DFT results

Compound & System & Functional & Remark & Activation energy from the adsorbed state [eV] & Transition state energy E$_{TS}$ referenced to the free reactants [eV] & E(TS) − E(adsorbed products) [eV] & Effective activation energy E$_a$,eff (largest rise from any state to any subsequent state, desorption included) [eV] \\
\hline
amorphous SiO$_2$ surface with 1.4 free OH/nm² & etch step (*O)SiF3 + HF(g) + HF(g) → *OH + HF(g) + SiF4(g) (HF breaking the last Si-O back bond, with a second HF as the proton's relay; once the site has reacted with 2 HF), Si site, reactant r(Si-F) = 1.56, 1.57, 1.58 Å and r(Si-O) = 1.59 Å, rupture of the 1.59 Å bond, A$_{cell}$ = 1.45 nm² & RPBE//r2SCAN+rVV10 & r2SCAN+rVV10 missed its lab check on barriers; a higher saddle may lie on the way; one patch of a glass that a learned potential made; one site of one small amorphous model; the surface is metastable, as it has a lower form & 1.42 & 0.72 & 0.95 & 1.42 \\